Calculated properties

TmNi₃As₂ (space group C2/m, No. 12); r2SCAN+rVV10; Wulff shape elongation 1.04; flatness of the equilibrium crystal shape 1.067; Wulff area fraction of the main facet family 42 %; mean specific surface energy of the Wulff polyhedron 1.53 J/m²; E_f of a 5 nm nanoparticle -0.601 eV atom⁻¹; sphericity (Wulff construction) 0.92
CaNiSi₂ (space group Cmcm, No. 63); DFT-r2SCAN; Wulff shape elongation 1.03; flatness of the equilibrium crystal shape 1.17; Wulff area fraction of the main facet family 31 %; mean specific surface energy of the Wulff polyhedron 1.23 J/m²; E_f of a 5 nm nanoparticle -0.452 eV atom⁻¹; sphericity (Wulff construction) 0.96
Co₂₁Ga₂B₆ (space group Fm-3m, No. 225); DFT-r2SCAN; Wulff shape elongation 1; flatness of the equilibrium crystal shape 1; mean specific surface energy of the Wulff polyhedron 2.33 J/m²; E_f of a 5 nm nanoparticle 0.064 eV atom⁻¹; sphericity (Wulff construction) 0.96; area fraction of {100} facets in the Wulff shape 21 %
Zr₄SiC₂ (space group Cmcm, No. 63); DFT-r2SCAN; Wulff shape elongation 1.07; flatness of the equilibrium crystal shape 1.03; Wulff area fraction of the main facet family 49 %; mean specific surface energy of the Wulff polyhedron 1.922 J/m²; E_f of a 5 nm nanoparticle -0.631 eV atom⁻¹; sphericity (Wulff construction) 0.89
AgPSe (space group Pnma, No. 62); r2SCAN+rVV10; Wulff shape elongation 1.06; flatness of the equilibrium crystal shape 1.062; Wulff area fraction of the main facet family 40 %; mean specific surface energy of the Wulff polyhedron 0.39 J/m²; E_f of a 5 nm nanoparticle 0.014 eV atom⁻¹; sphericity (Wulff construction) 0.87
Cs₂AsP₂ (space group Fmmm, No. 69); r2SCAN+rVV10; Wulff shape elongation 1.228; flatness of the equilibrium crystal shape 1.06; mean specific surface energy of the Wulff polyhedron 0.22 J/m²; E_f of a 5 nm nanoparticle -0.528 eV atom⁻¹; sphericity (Wulff construction) 0.86
Ca₃Ni₈In₄ (space group P6₃mc, No. 186); r2SCAN+rVV10; Wulff shape elongation 1.09; flatness of the equilibrium crystal shape 1; Wulff area fraction of the main facet family 43 %; mean specific surface energy of the Wulff polyhedron 1.40 J/m²; E_f of a 5 nm nanoparticle -0.082 eV atom⁻¹; sphericity (Wulff construction) 0.96
AgHg₂InTe₄ (space group I-42m, No. 121); r2SCAN+rVV10; Wulff shape elongation 1; flatness of the equilibrium crystal shape 1.316; Wulff area fraction of the main facet family 37 %; mean specific surface energy of the Wulff polyhedron 0.30 J/m²; E_f of a 5 nm nanoparticle -0.158 eV atom⁻¹; sphericity (Wulff construction) 0.90
CaZrP₂ (space group R-3m, No. 166); DFT-r2SCAN; Wulff shape elongation 1.05; flatness of the equilibrium crystal shape 1; Wulff area fraction of the main facet family 100 %; mean specific surface energy of the Wulff polyhedron 0.70 J/m²; E_f of a 5 nm nanoparticle -1.343 eV atom⁻¹; sphericity (Wulff construction) 0.81
Ca₃Y (space group P4/nmm, No. 129); r2SCAN+rVV10; Wulff shape elongation 1; flatness of the equilibrium crystal shape 1.18; Wulff area fraction of the main facet family 29 %; mean specific surface energy of the Wulff polyhedron 0.625 J/m²; E_f of a 5 nm nanoparticle 0.239 eV atom⁻¹; sphericity (Wulff construction) 0.93
HfFeSi₂ (space group Immm, No. 71); DFT-r2SCAN; Wulff shape elongation 1.1; flatness of the equilibrium crystal shape 1.04; Wulff area fraction of the main facet family 19.3 %; mean specific surface energy of the Wulff polyhedron 2.02 J/m²; E_f of a 5 nm nanoparticle -0.356 eV atom⁻¹
PdTe (space group P4₂/m, No. 84); r2SCAN+rVV10 (remark: with most of the surface rearranged); Wulff shape elongation 1; flatness of the equilibrium crystal shape 1; Wulff area fraction of the main facet family 39 %; mean specific surface energy of the Wulff polyhedron 0.688 J/m²; E_f of a 5 nm nanoparticle -0.172 eV atom⁻¹; sphericity (Wulff construction) 0.96
SrZnIn₂Sn (space group I4mm, No. 107); r2SCAN+rVV10; Wulff shape elongation 1.18; flatness of the equilibrium crystal shape 1; mean specific surface energy of the Wulff polyhedron 0.663 J/m²; E_f of a 5 nm nanoparticle -0.269 eV atom⁻¹; sphericity (Wulff construction) 0.93
GdPaAs₂ (space group P4/mmm, No. 123); DFT-r2SCAN; Wulff shape elongation 1.02; flatness of the equilibrium crystal shape 1; mean specific surface energy of the Wulff polyhedron 0.89 J/m²; E_f of a 5 nm nanoparticle -1.266 eV atom⁻¹; sphericity (Wulff construction) 0.81
Ta₃Ge₂ (space group P4/mbm, No. 127); DFT-r2SCAN; Wulff shape elongation 1; flatness of the equilibrium crystal shape 1.04; Wulff area fraction of the main facet family 56 %; mean specific surface energy of the Wulff polyhedron 1.708 J/m²; E_f of a 5 nm nanoparticle -0.102 eV atom⁻¹; sphericity (Wulff construction) 0.95
GdV₂O₄ (space group I4₁/amd, No. 141); r2SCAN+rVV10; Wulff shape elongation 1.04; flatness of the equilibrium crystal shape 1; mean specific surface energy of the Wulff polyhedron 1.72 J/m²; E_f of a 5 nm nanoparticle -2.823 eV atom⁻¹; sphericity (Wulff construction) 0.957
NaDySe₂ (space group R-3m, No. 166); r2SCAN+rVV10; Wulff shape elongation 1; flatness of the equilibrium crystal shape 1.17; Wulff area fraction of the main facet family 81 %; mean specific surface energy of the Wulff polyhedron 0.58 J/m²; E_f of a 5 nm nanoparticle -1.867 eV atom⁻¹; sphericity (Wulff construction) 0.84
B27 HfB; DFT-r2SCAN; Wulff shape elongation 1.06; flatness of the equilibrium crystal shape 1.06; Wulff area fraction of the main facet family 20 %; mean specific surface energy of the Wulff polyhedron 2.72 J/m²; E_f of a 5 nm nanoparticle -0.513 eV atom⁻¹; sphericity (Wulff construction) 0.95
Ti₈GeSi₇ (space group P-1, No. 2); DFT-r2SCAN; Wulff shape elongation 1.23; flatness of the equilibrium crystal shape 1.01; mean specific surface energy of the Wulff polyhedron 1.76 J/m²; E_f of a 5 nm nanoparticle -0.552 eV atom⁻¹; sphericity (Wulff construction) 0.89
InAsS (space group P2₁/m, No. 11); r2SCAN+rVV10; Wulff shape elongation 1.59; flatness of the equilibrium crystal shape 1.16; mean specific surface energy of the Wulff polyhedron 0.55 J/m²; E_f of a 5 nm nanoparticle -0.362 eV atom⁻¹; sphericity (Wulff construction) 0.90
Ba₂PdO₃ (space group Immm, No. 71); r2SCAN+rVV10; Wulff shape elongation 1.07; flatness of the equilibrium crystal shape 1.39; Wulff area fraction of the main facet family 42 %; mean specific surface energy of the Wulff polyhedron 0.90 J/m²; E_f of a 5 nm nanoparticle -2.128 eV atom⁻¹; sphericity (Wulff construction) 0.871
Fe₅Co (space group Cmmm, No. 65); DFT-r2SCAN; Wulff shape elongation 1.02; flatness of the equilibrium crystal shape 1.006; mean specific surface energy of the Wulff polyhedron 2.67 J/m²; E_f of a 5 nm nanoparticle 0.151 eV atom⁻¹; sphericity (Wulff construction) 0.98
NiIrO₄ (space group Cmmm, No. 65); DFT-r2SCAN; Wulff shape elongation 1.09; flatness of the equilibrium crystal shape 1.73; Wulff area fraction of the main facet family 41 %; mean specific surface energy of the Wulff polyhedron 1.19 J/m²; E_f of a 5 nm nanoparticle -0.854 eV atom⁻¹
Cu2MgSiSe4 (space group I-42m); r2SCAN+rVV10; Wulff shape elongation 1; flatness of the equilibrium crystal shape 1.32; mean specific surface energy of the Wulff polyhedron 0.61 J/m²; E_f of a 5 nm nanoparticle -0.521 eV atom⁻¹; sphericity (Wulff construction) 0.94; area fraction of {001} facets in the Wulff shape 22.5 %